Computed values

CeZnCuO4 [I4mm] | PBEsol | D(E) averaged from about 0.2 eV below to about 0.2 eV above E$_{F}$ 0.163 states/eV per atom
WHfC$_{2}$ [R$\bar{3}$m], +1.2% (11$\bar{2}$0) biaxial strain | PBE | D(E) averaged from about 0.2 eV below to about 0.2 eV above E$_{F}$ 0.285 states/eV per atom | average electron speed at the Fermi level 5.974 10⁵ m/s | ΔE vs. the undeformed cell 6.287 meV/atom | average in-plane stress (tensile positive) 7.351 GPa
Ni$_{3}$CoSi$_{2}$ [P$\bar{3}$m1], at the lattice parameters of RuNi$_{3}$Si$_{2}$ | PBE (remark: doubtful: the average over energy may be far from the value at the Fermi level itself, and can even change the other way) | D(E) averaged from about 0.2 eV below to about 0.2 eV above E$_{F}$ 0.606 states/eV per atom
ZrHfN$_{2}$ [P$\bar{6}$m2] | r2SCAN | D(E) averaged from about 0.2 eV below to about 0.2 eV above E$_{F}$ 0.248 states/eV per atom